DFT results

r²SCAN+D3(BJ) predicts that monoclinic CdNbI4 in No. 12 (strained +2.25% in shear between [001] and [010]) has an average nearest-neighbour interatomic distance of 2.851 Å, a shortest Cd–neighbor distance in the first coordination shell of 3.007 Å and a largest Cd–ligand distance in the first coordination shell of 3.070 Å.
DFT (PBEsol) gives tetragonal CoCuLuP2 in No. 119 (at the lattice parameters of LaCuCoP2) an average nearest-neighbour interatomic distance of 2.471 Å and an average distance from the Lu site to its 16 nearest neighbors of 3.095 Å.
r2SCAN meta-GGA gives L12 GaPt3 (strained +4.5% in shear between [110] and [001]) an average nearest-neighbour interatomic distance of 2.722 Å, a shortest Ga–neighbor distance in the first coordination shell of 2.722 Å and a largest Ga–ligand distance in the first coordination shell of 2.810 Å.
r2SCAN meta-GGA gives orthorhombic CuBiBaSe3 in No. 63 (at the lattice parameters of BaBiCuTe3) an average nearest-neighbour interatomic distance of 2.775 Å and an average distance from the Se site to its first coordination shell of 2.769 Å.
r2SCAN meta-GGA predicts that rhombohedral NiVLa2O6 in No. 148 (under biaxial strain of +1% in the (0001) plane, other dimensions fixed) (remark: not the ground state) has an average nearest-neighbour interatomic distance of 2.049 Å, a shortest La–neighbor distance in the first coordination shell of 2.422 Å and a largest La–ligand distance in the first coordination shell of 2.422 Å.
r2SCAN meta-GGA gives tetragonal Sn2Fe2Y in No. 139 (at the lattice parameters of YPd2Sn2) an average nearest-neighbour interatomic distance of 2.786 Å and an average distance from the Fe site to its 4 nearest neighbors of 2.616 Å.
r2SCAN meta-GGA gives orthorhombic Nb7C2N5 in No. 71 (under biaxial strain of +2% in the (010) plane, other dimensions fixed) an average nearest-neighbour interatomic distance of 2.202 Å, a shortest N–neighbor distance in the first coordination shell of 2.199 Å and a largest N–ligand distance in the first coordination shell of 2.326 Å.
DFT (PBEsol) gives Sc3Te4 in I-43d (on the lattice of Np3Te4) an average nearest-neighbour interatomic distance of 2.947 Å and an average distance from the Sc site to its 8 nearest neighbors of 3.174 Å.
r2SCAN meta-GGA predicts that tetragonal ZnAgTe2 in No. 122 (+3% strain along [110], no Poisson relaxation) has an average nearest-neighbour interatomic distance of 2.681 Å, a shortest Te–neighbor distance in the first coordination shell of 2.653 Å and a largest Te–ligand distance in the first coordination shell of 2.770 Å.
DFT (PBEsol) gives trigonal Cd2RbCsSbP in No. 164 (at the lattice parameters of CsRbZn2SbP) an average nearest-neighbour interatomic distance of 2.908 Å and an average distance from the Cd site to its 3 nearest neighbors of 2.543 Å.
r2SCAN meta-GGA predicts that orthorhombic InAuAgBa2 in No. 44 (+2.4% strain along [010], no Poisson relaxation) has an average nearest-neighbour interatomic distance of 3.169 Å, a shortest Ag–neighbor distance in the first coordination shell of 2.960 Å and a largest Ag–ligand distance in the first coordination shell of 2.981 Å.
r²SCAN+D3(BJ) predicts that trigonal MoTiS2Te2 in No. 156 (at the lattice parameters of ZrMoS2Te2) has an average nearest-neighbour interatomic distance of 2.557 Å and an average distance from the Ti site to its 3 nearest neighbors of 2.416 Å.